HSE06 hybrid DFT predicts that the Si diffusion step along Si⁰–Si³⁺–O in SiO2/Si(111) interface model A (entry 45, d(Si–Si) = 2.36 Å, ∠Si–O–Si = 141°) at strain ε = -2.0% has a formation energy E_f relative to the atom in bulk crystalline Si of 4.41 eV.